DFT results

## Tl2SeCl4Br2 in I4/mmm
HSE06 hybrid DFT results
cell volume per atom: 30 Å³ per atom

## In$_2$Ga$_2$SeTe$_3$ in Fmm2, orthorhombic
DFT (PBEsol) results
ΔH$_f$: -0.3 eV atom⁻¹

## Sc3Ga2N5 in I-4m2, -3.6% biaxial strain in the (001) plane
DFT (PBEsol) results
cell volume per atom: 13 Å³ per atom

## Ba$_2$CaNb$_3$O$_9$ in P-3m1, trigonal
MACE-MPA-0 (machine-learned potential) results
remark: without LO-TO splitting
highest-frequency Γ mode without LO–TO splitting: 598 cm^-1

## K2GeI4 in I4/mmm
DFT (PBEsol) results
density ρ: 3.757 g/cm^3
mean NN distance: 3.060 Å
a-axis length: 5.738 Å
lattice parameter c: 17.68 Å
average nearest-neighbor distance at the 9-coordinate K site: 3.873 Å

## MgCdTe$_2$ in P-4m2, tetragonal
DFT-LDA results
calculated minimum direct energy gap: 1.408 eV

## Co4AgIr in P4/mmm
mBEEF results
calculated band gap E$_g$: 0.0 eV

## CaTaNO2 in Imma
HSE06 hybrid DFT results
cell volume per atom: 13 Å³ per atom

## Cr$_2$OSBr$_2$ in Pmmn, orthorhombic, pressure: 1 GPa
HISS results
largest atomic spin magnetic moment: 2.802 μ_B

## NaLa$_2$TaO$_6$ in P2$_1$/c, monoclinic
r2SCAN meta-GGA results
remark: doubtful
hole eff. mass (directional harmonic avg.): 3.182 m0

## Ga5AlP2Sb4 in C2
PET-MAD-S 1.6 (machine-learned potential) results
cell volume per atom: 26 Å³ per atom

## Fe$_2$PtNi$_9$ in P4/mmm, tetragonal
EAM (force field) results
remark: without LO-TO splitting
highest-frequency Γ mode without LO–TO splitting: 309 cm^-1

## Sc2PdSb3 in P-4m2
r²SCAN-L results
remark: doubtful
DOS within ~0.2 eV of E$_F$: 0.623 states/eV per atom

## GeAsS$_3$ in C2/m, monoclinic, lattice parameters set to SiAsS$_3$ values
rev-vdW-DF2 results
remark: doubtful
optical extinction coefficient at a wavelength of 589 nm: 0.863

## Nb4W5Mo in P4/mmm, -1.6% uniaxial strain along [100]
r2SCAN meta-GGA results
lattice parameter c: 16.17 Å
density ρ: 13.95 g/cm^3
mean NN distance: 2.770 Å
shortest W–neighbor distance in the first coordination shell: 2.745 Å
distance from W to its farthest first-shell neighbor: 3.262 Å
average transverse strain: 0.452 %

## KLaAs in Imm2, orthorhombic
DFT (PBEsol) results
cell volume per atom: 30 Å³ per atom